Simulation summary

Q: What does transition-state theory on PBE0-D3(BJ)//ωB97M-V give for the gas-phase reaction Mo(NMe2)6 → MoH(NMe2)5 + MeN=CH2 (remark: not checked against measurements)?
A: The log10 of the high-pressure rate constant in s⁻¹ (200 °C) is -13.3, the log10 of the high-pressure rate constant in s⁻¹ (300 °C) is -8.6 and the log10 of the high-pressure rate constant in s⁻¹ (400 °C) is -5.4.

Q: What does transition-state theory on ωB97M-V//PBE0-D3(BJ) give for the gas-phase reaction Ga(OEt)3 → GaH(OEt)2 + MeCHO (remark: not checked against measurements)?
A: The log10 of the high-pressure rate constant in s⁻¹ (200 °C) is -3.2, the log10 of the high-pressure rate constant in s⁻¹ (300 °C) is -0.2 and the log10 of the high-pressure rate constant in s⁻¹ (400 °C) is 1.9.

Task: estimate the transition-state theory on r²SCAN-D4//PBE0-D3(BJ) result for the gas-phase reaction Al(iBu)3 → AlH(iBu)2 + Me2C=CH2 (remark: not checked against measurements; the saddle lies below the separated products).
Answer: log10 of the high-pressure rate constant in s⁻¹ (200 °C) 3.6, log10 of the high-pressure rate constant in s⁻¹ (300 °C) 5.4 and log10 of the high-pressure rate constant in s⁻¹ (400 °C) 6.7

Q: What does transition-state theory on CCSD(T)//PBE0-D3(BJ) give for the gas-phase reaction Ga(NMe2) → GaH + MeN=CH2 (remark: not checked against measurements; the saddle lies below the separated products)?
A: The log10 of the high-pressure rate constant in s⁻¹ (200 °C) is -3.1, the log10 of the high-pressure rate constant in s⁻¹ (300 °C) is -0.1 and the log10 of the high-pressure rate constant in s⁻¹ (400 °C) is 2.0.

Q: What does transition-state theory on r²SCAN-D4//PBE0-D3(BJ) give for the gas-phase reaction SiHMe(OEt)2 → SiMe(OEt) + EtOH (remark: not checked against measurements)?
A: The log10 of the high-pressure rate constant in s⁻¹ (200 °C) is -21.1, the log10 of the high-pressure rate constant in s⁻¹ (300 °C) is -15.1 and the log10 of the high-pressure rate constant in s⁻¹ (400 °C) is -10.8.

Task: estimate the transition-state theory on ωB97M-V//PBE0-D3(BJ) result for the gas-phase reaction ZnMe(nPr) → ZnHMe + propene (remark: not checked against measurements).
Answer: log10 of the high-pressure rate constant in s⁻¹ (200 °C) -7.5, log10 of the high-pressure rate constant in s⁻¹ (300 °C) -3.9 and log10 of the high-pressure rate constant in s⁻¹ (400 °C) -1.3

Task: estimate the transition-state theory on ωB97M(2)//PBE0-D3(BJ) result for the gas-phase reaction InH2(NEt2) → InH2(NHEt) + C2H4 (remark: not checked against measurements).
Answer: log10 of the high-pressure rate constant in s⁻¹ (200 °C) -17.3, log10 of the high-pressure rate constant in s⁻¹ (300 °C) -11.9 and log10 of the high-pressure rate constant in s⁻¹ (400 °C) -8.1

Q: What does transition-state theory on ωB97M(2)//PBE0-D3(BJ) give for the gas-phase reaction SnCl3(OtBu) → SnCl3(OH) + Me2C=CH2 (remark: not checked against measurements)?
A: The log10 of the high-pressure rate constant in s⁻¹ (200 °C) is -9.4, the log10 of the high-pressure rate constant in s⁻¹ (300 °C) is -5.2 and the log10 of the high-pressure rate constant in s⁻¹ (400 °C) is -2.3.

Q: What does transition-state theory on ωB97M-V//PBE0-D3(BJ) give for the gas-phase reaction Hf(NEtMe)(OMe)3 → HfH(OMe)3 + MeN=CHMe (remark: not checked against measurements; the saddle lies below the separated products)?
A: The log10 of the high-pressure rate constant in s⁻¹ (200 °C) is -5.9, the log10 of the high-pressure rate constant in s⁻¹ (300 °C) is -2.7 and the log10 of the high-pressure rate constant in s⁻¹ (400 °C) is -0.3.

Task: estimate the transition-state theory on ωB97M(2)//PBE0-D3(BJ) result for the gas-phase reaction AlH2(NHtBu) → AlH + tBuNH2 (remark: not checked against measurements).
Answer: log10 of the high-pressure rate constant in s⁻¹ (200 °C) -18.5, log10 of the high-pressure rate constant in s⁻¹ (300 °C) -12.9 and log10 of the high-pressure rate constant in s⁻¹ (400 °C) -9.0

Q: What does transition-state theory on ωB97M(2)//PBE0-D3(BJ) give for the gas-phase reaction SeH(NHtBu) → SeH(NH2) + Me2C=CH2 (remark: not checked against measurements)?
A: The log10 of the high-pressure rate constant in s⁻¹ (200 °C) is -17.3, the log10 of the high-pressure rate constant in s⁻¹ (300 °C) is -11.8 and the log10 of the high-pressure rate constant in s⁻¹ (400 °C) is -8.0.

Q: What does transition-state theory on r²SCAN-D4//PBE0-D3(BJ) give for the gas-phase reaction SiH3F → SiH2 + HF (remark: not checked against measurements; the saddle lies below the separated products)?
A: The log10 of the high-pressure rate constant in s⁻¹ (200 °C) is -24.9, the log10 of the high-pressure rate constant in s⁻¹ (300 °C) is -18.1 and the log10 of the high-pressure rate constant in s⁻¹ (400 °C) is -13.2.

Task: estimate the transition-state theory on ωB97M-V//PBE0-D3(BJ) result for the gas-phase reaction Hf(NHMe)(NMe2)3 → HfH(NMe2)3 + HN=CH2 (remark: not checked against measurements; the saddle lies below the separated products).
Answer: log10 of the high-pressure rate constant in s⁻¹ (200 °C) -7.3, log10 of the high-pressure rate constant in s⁻¹ (300 °C) -3.8 and log10 of the high-pressure rate constant in s⁻¹ (400 °C) -1.3

Q: What does transition-state theory on r²SCAN-D4//PBE0-D3(BJ) give for the gas-phase reaction PH2(NMe2) → PH3 + MeN=CH2 (remark: not checked against measurements)?
A: The log10 of the high-pressure rate constant in s⁻¹ (200 °C) is -18.6, the log10 of the high-pressure rate constant in s⁻¹ (300 °C) is -13.0 and the log10 of the high-pressure rate constant in s⁻¹ (400 °C) is -9.1.

Q: What does transition-state theory on PBE0-D3(BJ) give for the gas-phase reaction Zn(NEt2)2 → Zn(NHEt)(NEt2) + C2H4 (remark: not checked against measurements)?
A: The log10 of the high-pressure rate constant in s⁻¹ (200 °C) is -14.8, the log10 of the high-pressure rate constant in s⁻¹ (300 °C) is -9.7 and the log10 of the high-pressure rate constant in s⁻¹ (400 °C) is -6.2.

Task: estimate the transition-state theory on CCSD(T)//PBE0-D3(BJ) result for the gas-phase reaction GeMe3Et → GeHMe3 + C2H4 (remark: not checked against measurements).
Answer: log10 of the high-pressure rate constant in s⁻¹ (200 °C) -31.5, log10 of the high-pressure rate constant in s⁻¹ (300 °C) -23.7 and log10 of the high-pressure rate constant in s⁻¹ (400 °C) -18.2

Task: estimate the transition-state theory on ωB97M-V//PBE0-D3(BJ) result for the gas-phase reaction BCl2(O2CH) → BHCl2 + CO2 (remark: not checked against measurements).
Answer: log10 of the high-pressure rate constant in s⁻¹ (200 °C) -6.3, log10 of the high-pressure rate constant in s⁻¹ (300 °C) -3.0 and log10 of the high-pressure rate constant in s⁻¹ (400 °C) -0.7

Task: estimate the transition-state theory on PBE0-D3(BJ) result for the gas-phase reaction B(OiPr)3 → B(OH)(OiPr)2 + propene (remark: not checked against measurements).
Answer: log10 of the high-pressure rate constant in s⁻¹ (200 °C) -14.3, log10 of the high-pressure rate constant in s⁻¹ (300 °C) -9.3 and log10 of the high-pressure rate constant in s⁻¹ (400 °C) -5.8

Q: What does transition-state theory on CCSD(T)//PBE0-D3(BJ) give for the gas-phase reaction BMe2(O2CH) → BHMe2 + CO2 (remark: not checked against measurements)?
A: The log10 of the high-pressure rate constant in s⁻¹ (200 °C) is -2.7, the log10 of the high-pressure rate constant in s⁻¹ (300 °C) is 0.2 and the log10 of the high-pressure rate constant in s⁻¹ (400 °C) is 2.3.

Task: estimate the transition-state theory on ωB97M-V//PBE0-D3(BJ) result for the gas-phase reaction SnH3(NEt2) → SnH2 + HNEt2 (remark: not checked against measurements).
Answer: log10 of the high-pressure rate constant in s⁻¹ (200 °C) -8.0, log10 of the high-pressure rate constant in s⁻¹ (300 °C) -4.2 and log10 of the high-pressure rate constant in s⁻¹ (400 °C) -1.6

Q: What does transition-state theory on ωB97M(2)//PBE0-D3(BJ) give for the gas-phase reaction SnH3(NEt2) → SnH4 + EtN=CHMe (remark: not checked against measurements)?
A: The log10 of the high-pressure rate constant in s⁻¹ (200 °C) is -15.1, the log10 of the high-pressure rate constant in s⁻¹ (300 °C) is -10.1 and the log10 of the high-pressure rate constant in s⁻¹ (400 °C) is -6.6.

Q: What does transition-state theory on CCSD(T)//PBE0-D3(BJ) give for the gas-phase reaction GeH3Cl → GeH2 + HCl (remark: not checked against measurements)?
A: The log10 of the high-pressure rate constant in s⁻¹ (200 °C) is -11.2, the log10 of the high-pressure rate constant in s⁻¹ (300 °C) is -6.7 and the log10 of the high-pressure rate constant in s⁻¹ (400 °C) is -3.6.

Q: What does transition-state theory on ωB97M(2)//PBE0-D3(BJ) give for the gas-phase reaction As(NEt2)3 → As(NHEt)(NEt2)2 + C2H4 (remark: not checked against measurements)?
A: The log10 of the high-pressure rate constant in s⁻¹ (200 °C) is -16.3, the log10 of the high-pressure rate constant in s⁻¹ (300 °C) is -11.1 and the log10 of the high-pressure rate constant in s⁻¹ (400 °C) is -7.4.

Task: estimate the transition-state theory on ωB97M-V//PBE0-D3(BJ) result for the gas-phase reaction In(NMe2) → InH + MeN=CH2 (remark: not checked against measurements; the saddle lies below the separated products).
Answer: log10 of the high-pressure rate constant in s⁻¹ (200 °C) -1.2, log10 of the high-pressure rate constant in s⁻¹ (300 °C) 1.5 and log10 of the high-pressure rate constant in s⁻¹ (400 °C) 3.3